G₀W₀@r²SCAN gives cubic sodium tetraselenophosphate (start: r²SCAN) a G0W0-corrected r2SCAN minimum direct band gap of 2.97 eV and a difference between the direct and fundamental band gaps (G0W0 from r2SCAN) of 0.00 eV.